When the (010) surface plane of orthorhombic Y2O3 (yttrium oxide) [Pccn] (6.1 Å thick layer) is calculated with PBE0@PBE, the electron affinity is 2.25 eV. Experimentally, Y2O3 (Ia-3) has an electron affinity of 1.84 eV.
When the (11-20) surface plane of rhombohedral InGaAsSb [R3m] (8.8 Å thick layer) is calculated with DFT-LDA, the electron affinity is 4.11 eV.
We ran HSE06@PBE on the (001) surface plane of rock-salt AgCl [Fm-3m] (16.3 Å thick layer) and found that its electron affinity is 4.17 eV. When AgCl (Fm-3m) is measured, the electron affinity is 3 eV.
When a 2D sheet of hexagonal BN [P-6m2] (4-layer) is calculated with DFT (PBEsol) (remark: doubtful), the electron affinity is 1.70 eV. Experimentally, BN (cubic, F-43m) has an electron affinity of -0.3 eV.
When the (10-10) surface plane of trigonal Ge3Sn [P-3m1] (7.2 Å thick hydrogen-passivated film) is calculated with PBE+D3(BJ), the electron affinity is 3.85 eV.
When the (0001) surface plane of α-quartz SiO2 (9.1 Å thick layer) is calculated with DFT (PBEsol), the electron affinity is 4.66 eV. Measurements on SiO2 (amorphous) find an electron affinity of 0.9 eV (300 K, approximate).
We ran DFT (PBE) on the (100) surface plane of orthorhombic Ga4AlP5 (gallium aluminum phosphide) [Imm2] (3.9 Å thick layer) and found that its electron affinity is 3.68 eV.
We ran PBEsol+D3 on the (11-20) surface plane of hexagonal Na3Cl2Br [P-6m2] (4.0 Å thick layer) and found that its electron affinity is 1.43 eV.
We ran HSE06@PBE on the (100) surface plane of monoclinic Te5Se [C2] (11.7 Å thick layer) and found that its electron affinity is 4.43 eV.
We ran HSE06@PBE on a sheet of MgZnCl4 [P2/m] (1 layer) and found that its electron affinity is 2.90 eV.
We ran PBEsol+D3 on the (100) surface of LaAlO3 [I4/mcm] (10.8 Å film) and found that its electron affinity is 2.50 eV.
We ran HSE06@PBE on the (100) surface plane of orthorhombic KNaSe (potassium sodium selenide) [Pnma] (8.1 Å thick layer) and found that its electron affinity is 1.65 eV.
We ran rev-vdW-DF2 on a sheet of ZrSSe [P-3m1] (4 layers) and found that its electron affinity is 5.51 eV.
When the (0001) surface plane of α-quartz GeO2 [P3_221] (5.6 Å thick layer) is calculated with DFT-LDA, the electron affinity is 6.19 eV.
We ran PBE+D3(BJ) on a sheet of BiIn2SbTe6 [Cm] (1 layer) (remark: doubtful) and found that its electron affinity is 5.04 eV.
We ran HSE06@PBE on the (110) surface plane of pyrite-type ZnSe2 [Pa-3] (9.0 Å thick layer) and found that its electron affinity is 4.07 eV.